At the transition-state theory on RPBE//r2SCAN+rVV10 level, the reaction H2S(g) → SH* + H* (dissociative adsorption; SH goes to the Al atom and H to the As atom) at two bonded surface atoms (bare Al and bare As) on clean AlAs(110) (1.36 nm² cell) (remark: r2SCAN+rVV10 missed its lab check on barriers) shows a log10 reaction rate (s⁻¹ per free site, from the gas, 1 Torr, 400 °C) of -0.2, a log10 reaction rate (s⁻¹ per free site, from the gas, 1 Torr, 550 °C) of 0.4, a log10 reaction rate (s⁻¹ per free site, from the gas, 1 Torr, 700 °C) of 0.8, a log10(kf/s⁻¹) at 400 °C starting from the adsorbed pre-reaction complex of 7.5, a log10(kf/s⁻¹) at 550 °C starting from the adsorbed pre-reaction complex of 8.6 and a log10(kf/s⁻¹) at 700 °C starting from the adsorbed pre-reaction complex of 9.3. At the LC-ωPBE-D3(BJ)/SMD//B3LYP-D4 level, cleavage of the SiHF-Si back bond (the Si-Si bond) by water with H₃PO₄ as helper on an edge of a ten-atom Si cluster capped with H, representing a Si(100) face, in aqueous solution (3 further explicit waters, etchant at 1 mol/L, an alternative to the lowest path found, associative path) (remark: this method missed its lab check) shows a largest free energy barrier at 25 °C measured from the reactants or any preceding minimum of 121.2 kJ mol⁻¹. According to HISS, Os on the In site in cubic In₂O₃ (on the In site with 6 O neighbours at a mean 2.19 Å, net spin 2 μB at charge +3 and 3 μB at charge +2, in a metastable form at charge +2) (remark: the host also self-traps holes; such barriers missed their lab check, and real ones can be far lower) has a classical barrier for hole capture at charge state +2 (configuration-coordinate diagram) of 0.00 eV and a Marcus activation energy for hole capture by the defect in charge state +2 of 0.00 eV. At the r2SCAN level, Cl diffusion along the coincidence interface of Mo(110) with Si-terminated 3C-SiC(111) (matched at 6:5 surface cells, rotated by 19.5°, SiC strained by 2.3% and 0.2%) (remark: this method missed its lab check; an idealized interface; may depend on the cell's width) shows a migration barrier of the Cl_Mo–V_Mo complex in the [11̄2] direction of 3.21 eV. At the HSE06 on r2SCAN geometries level, an O atom (bonded to 2 Ga and 2 Zn; 3.69 Å from the defect) at an O vacancy (charge 0; the missing O was bonded to 3 Ga; nearest metals Ga at 1.4 Å, Ga at 1.6 Å, Ga at 2.0 Å, Zn at 3.4 Å and Ga at 3.5 Å) in amorphous Ga-Zn mixed oxide with a molar Ga-to-Zn ratio of 2:1 (remark: such values missed their lab check; a learned potential made the glass) shows a ¹⁷O NMR quadrupolar coupling parameter C_Q of -4.32 MHz. At the r2SCAN level, an O vacancy with added F near the interface of amorphous HfO2 on amorphous InGa3Zn2O8 (0.1 Å into the amorphous HfO2 from interface 2) (remark: one site in one model; the defect moves or rebonds away from this site; a lower structure may be missing; not checked against measurements) shows an energy to release F to an interstitial site 4.0 Å into amorphous HfO₂, Fermi level at the VBM of amorphous InGa₃Zn₂O₈ of 0.13 eV. According to r2SCAN, B on the Si site paired with La on the Hf site in zircon-type HfSiO₄ (charge 0, atom: O with 1 Si at 1.61 Å, 1 Hf at 2.16 Å and 1 La at 2.30 Å, 2.3 Å from the defect) has a ground-state partial charge on oxygen from Bader analysis of -1.49 e and a Bader charge difference Δq of O (defective minus pristine crystal) of -0.01 e. At the r2SCAN+rVV10//rev-vdW-DF2 level, the reaction Al(C2H5)2(Cp)* → Al(C2H5)(Cp)* + C2H5* on Al/Cu-terminated η2-CuAl(001) (axes b < c < a) (remark: the same calculation in rev-vdW-DF2 missed its lab check) shows an energy of the activated complex relative to the reactant in the gas phase of -1.49 eV. At the PBEsol level, perovskite BaZrO3 with 1 Zr vacancy and 2 O vacancies in 8 formula units (lowest arrangement found, stress-free, space group Pm, pseudocubic axes a ≤ b ≤ c) (remark: not checked against measurements; its symmetry isn't settled) shows an a-axis length of 4.147 Å, a b-axis length of 4.152 Å, a c of 4.214 Å, a V_cell/Z of 72.56 Å^3, a mean metal–anion–metal bridging angle between octahedra of 167.4 deg and a maximum deviation from 90° of the angles between lattice vectors of 0.4 deg. At the HSE06 level, an O vacancy with added H near the interface of amorphous HfO2 on amorphous Al2O3 (5.0 Å into the amorphous Al2O3 from interface 1) (remark: one site in one model; a metastable level; the glass itself may hold the carrier; the passivant doesn't stay bonded at the defect; this method missed its lab check) shows an Et − Ev (+2/+1), a-HfO₂ of 0.49 eV. At the optB88-vdW//rev-vdW-DF2 level, the reaction Ni(iPr-dad)2* → Ni(CH3CH(CH3)NCHCHNC(CH3)CH3)(iPr-dad)* + H* on Ni/Si-terminated NiSi(111) precovered with 3.9 CH3 per nm² (1.54 nm² cell, iPr-dad: 1,4-diisopropyl-1,4-diazabutadiene) (remark: the same calculation in rev-vdW-DF2 missed its lab check on clean surfaces' barriers; any barrier to entering the layer is left out) shows an energy of the activated complex relative to the reactant in the gas phase of -0.52 eV. According to r2SCAN+rVV10, polar orthorhombic (Pca21) HfO2 with Sr on 3.12% of the cation sites and W on 3.12% of the cation sites (stress-free, one quasi-random Hf30SrWO64 cell, uniform polarization reversal with oxygen crossing the cation planes, through Pbcm) has a mean anion displacement relative to the cations of 0.697 Å and an effective charge per anion over the polarisation reversal path of -2.04 e. At the transition-state theory with Eckart tunneling on ωB97M-V//ωB97X-D3(BJ) level, the gas-phase reaction Mo(N(CH3)2)4 + cyclo[OSiH2OSiH2] → Mo(OSiH2OSiH2N(CH3)2)(N(CH3)2)3 (second reactant: a molecular model of a siloxane ring of two Si; surface modeled: silica) (remark: not checked against measurements; part of the path wasn't followed, so the barrier may be higher; overstated, as the saddle lies below the reactants) shows a log₁₀ of the rate coefficient in cm³ molecule⁻¹ s⁻¹ at 100 °C in the high-pressure limit of -9.6, a log₁₀ of the rate coefficient in cm³ molecule⁻¹ s⁻¹ at 200 °C in the high-pressure limit of -9.6, a log₁₀ of the rate coefficient in cm³ molecule⁻¹ s⁻¹ at 300 °C in the high-pressure limit of -10.0 and a log₁₀ of the rate coefficient in cm³ molecule⁻¹ s⁻¹ at 400 °C in the high-pressure limit of -10.7. According to r2SCAN+rVV10//rev-vdW-DF2, the reaction BH3* → BH2* + H* on Mo(110) precovered with 2.3 acac per nm² (1.75 nm² cell, acac: acetylacetonate) (remark: the same calculation in rev-vdW-DF2 missed its lab check on clean surfaces' barriers; the layer has a lower arrangement that the search missed; the barrier may be too high, as the path starts above the reactants' lowest state; the clean surface's cell may differ in width) has a difference in gas-referenced transition-state energy between the covered and clean surfaces (covered − clean) of -0.04 eV. According to PBE0-D3(BJ)/SMD//B3LYP-D4, the aqueous cleavage of the Sn-O bond of Sn(CH3)(OH)2-OSn(OH)2CH3 (a cluster model of a tin-oxo resist) by H2O2 (keeping its O-O bond) (3 further explicit waters, etchant at 1 mol/L, a path on which the metal first binds the new group) (remark: this method missed its lab check; includes the metal's uptake of water; the metal may hold too few waters; forms with a further bridge, which can be much lower, were left out) has a Gibbs energy ΔG of the post-reactive complex relative to the reactants at infinite separation (25 °C) of 2.8 kJ mol⁻¹. According to rev-vdW-DF2, CH2CCHCCH adsorbed on Al/Ir-terminated IrAl(110) precovered with 11.7 Al per nm² (1.02 nm² cell) (remark: the surface itself rearranges; an adsorbed state may be short-lived) has a ΔΦ (after minus before adsorption) of -0.34 eV and a harmonic ν_max of the adsorbate of 3010 cm⁻¹. At the harmonic transition-state theory on RPBE//rev-vdW-DF2 level, the dissociation of adsorbed CH₃CCHCCH to adsorbed CH₂CCHCCH and H on Sc/Si-terminated ScSi(010) (unit cell with c < a < b) shows a log10 of the forward rate coefficient in s⁻¹ at 200 °C of 3.5, a log10 of the forward rate coefficient in s⁻¹ at 300 °C of 5.1, a log10 of the forward rate coefficient in s⁻¹ at 400 °C of 6.2 and a base-10 logarithm of the per-site reverse rate constant in s⁻¹ at 300 °C and unit coverages of 6.6. At the CCSD(T)//ωB97X-D3(BJ) level, the gas-phase dissociative electron attachment e⁻ + SbPhCl2 → SbCl2 + Ph⁻ (remark: not checked against measurements) shows a thermochemical threshold Eth(0 K) of 1.85 eV. According to HSE06+D3(BJ), an S vacancy with added F near the interface of amorphous HfO₂ on monolayer WS₂ (1.5 Å into the monolayer WS2 from interface 1) (remark: one site in one model; includes a wider rearrangement of the stack; its depth differs with its charge; not checked against measurements) has a F binding energy at fixed charge state q = -2 (free-atom reference, positive = bound) of 4.14 eV and an energy to remove the bound F as a free atom, with EF at the CBM of monolayer WS₂ of 4.05 eV. According to HSE06, Cl on O's site next to Zn on Al's site in alpha-Al2O3 [R-3c] (in its lowest form at each charge) (remark: the supercell may bias an open shell's anisotropy; not checked against measurements) has a thermodynamic transition level ε(+1/0) relative to the valence band maximum at a hydrostatic volumetric strain of -1.5% of 0.759 eV, a thermodynamic transition level ε(+1/0) relative to the valence band maximum at a hydrostatic volumetric strain of +1.5% of 0.828 eV, a (+1/0) charge transition level above the VBM at -2% biaxial strain in the (001) plane of 0.677 eV, a (+1/0) charge transition level above the VBM at +2% biaxial strain in the (001) plane of 0.706 eV, a (+1/0) charge transition level above the VBM at -1% strain under uniaxial stress along [100], most favorable defect orientation of 0.764 eV and a (+1/0) charge transition level above the VBM at +1% strain under uniaxial stress along [100], most favorable defect orientation of 0.776 eV. At the level of a collision-limit estimate on CCSD(T)//PBE0-D3(BJ), the gas-phase reaction In(NMe2)2(OH) → In(NMe2)(OH) + NMe2 (remark: not checked against measurements; the program warned about an electronic state) shows an upper limit of log10 k∞ (k∞ in s⁻¹) at 300 °C of -1.4 and an upper limit of log10 k∞ (k∞ in s⁻¹) at 400 °C of 1.8. According to r2SCAN, CdS [F-43m] (in shear on (111) along [1-10], other stresses relaxed) has a strain perpendicular to the slip plane at a shear strain of 38.5% of -3.6 %. At the r2SCAN ΔSCF level, an O atom (neighbours Ga at 1.83 Å (which has 4 O), Ga at 1.85 Å (4 O), Zn at 2.14 Å (4 O); 3.19 Å from the defect) at an O vacancy (charge 0; the missing O was bonded to 1 In and 2 Zn; nearest metals Zn at 1.9 Å, Zn at 2.0 Å, Ga at 2.7 Å, In at 2.7 Å and Zn at 3.5 Å) in a-InGaZnO (In:Ga:Zn = 1:1:2) (remark: not checked against measurements; a learned potential made the glass) shows an O 1s core-level shift (CLS) from the mean O binding energy in the pristine film of 0.35 eV. At the RPBE-D3//r2SCAN+rVV10 level, ZrCl₄ on wurtzite ZnO(0001) fluorinated with 5.6 nm⁻² bridging F (coverage 0.92 per nm², reacted: split into ZrFCl3 (with F from the surface, on F and Zn) and Cl (on Zn), 1 Zr-Cl bond opened) (remark: not checked against measurements; the slab has an unscreened polarization field; other products may be lower) shows an energy of reactive adsorption from the gas phase, negative for exothermic adsorption of -2.48 eV. At the HSE06 on r2SCAN geometries level, an O atom (bonded to 4 Zn; 2.98 Å from the defect) at an O vacancy holding one H (charge -1; as H on metal; the missing O was bonded to 2 In and 1 Zn; nearest metals In at 1.7 Å, Zn at 1.8 Å, In at 2.6 Å, Zn at 2.8 Å and In at 3.0 Å) in amorphous In-Zn oxide (In:Zn = 1:5) (remark: such values missed their lab check; a learned potential made the glass; it may ionize in a larger cell; metals trap two of the electrons, and in HSE06 such forms are almost never as stable as charge +1) shows a ¹⁷O NMR quadrupolar coupling parameter C_Q of 2.75 MHz. At the r2SCAN+rVV10//rev-vdW-DF2 level, CHCHCCHCHCC* → CHCHCCHCH* + C2* on Al-terminated NiAl(100) (remark: not checked against measurements) shows an energy of reaction with all species adsorbed separately of -0.22 eV. According to HSE06 ΔSCF on r2SCAN+rVV10 geometries, a Hf atom (in Cl2Hf; bonded to 2 Cl, and to 2 O of the surface) of the adsorbed product of the step O-HfCl3* + H → O-HfCl2* + HCl (earlier: HfCl4 binds at O-H and loses Cl as HCl) on α-cristobalite SiO₂ (101) with silanol number αOH = 4.9 nm⁻² (single silanols) (coverage 0.61 per nm²) (remark: not checked against measurements; the product may have lower forms; about the mean of a spin-split line; less sure for a transition metal in a compound) has a Hf 4f7/2 XPS peak shift in binding energy, referenced to Hf with 4 bonded Cl neighbours in HfCl₄ vapour of -2.12 eV. According to HSE06 on r2SCAN+rVV10 geometries, a free-standing (110) film of 4 cation layers cut from polar orthorhombic (Pca21) Hf0.5Zr0.5O2 (polar axis c, Hf and Zr in alternate planes, bare) (remark: not checked against measurements; it may have no barrier to the lower form; only metastable) has a surface energy σ (mean of both faces) of 1.51 J m-2, an energy with respect to the bulk monoclinic (P21/c) phase of 934.8 meV per cation and a magnitude of the vacuum potential step across the slab of 0.01 eV. According to B3LYP-D4/C-PCM, the intermediate in the aqueous cleavage of the Si-C bond of Si(OH)3-CH3 (a cluster model of a low-k organosilicate) by F⁻ (2 further explicit waters, etchant at 1 mol/L, associative path; at this point: adduct) has a Si-C bond distance (bond to the leaving group) of 1.879 Å, a new Si–F bond length of 1.802 Å and a new bond–leaving group bond angle of 90 deg. According to r2SCAN, Re on the Ga site in GaP (net spin 0 μB at charge 0 and 1 μB at charge -1) (remark: this method missed its lab check) has an E(0/−) - E_VBM of 1.52 eV and an E_CBM - E(0/−) of 0.32 eV. At the r2SCAN + one-dimensional multiphonon theory with HSE06 coupling level, Ge on the La site in hexagonal La₂O₃ (net spin 1 μB at charge 0 and 0 μB at charge -1, in a metastable form at charge 0) (remark: one charge is never the lowest (negative U); the host also self-traps holes; from an extrapolated curve; other routes probably dominate; such values missed their lab check badly, and real capture can be far faster) shows a direct nonradiative multiphonon hole capture cross section at T = 300 K, initial charge state -1 of 8.3e-15 cm². At the DD-RSH-CAM level, Sr on the Nb site in zeta-Nb₂O₅ shows an E(3+/+) - E_VBM of 1.86 eV, an E_CBM - E(3+/+) of 2.96 eV, an E(+/0) - E_VBM of 2.08 eV, an E_CBM - E(+/0) of 2.74 eV, an E(0/−) - E_VBM of 2.37 eV and an E_CBM - E(0/−) of 2.45 eV.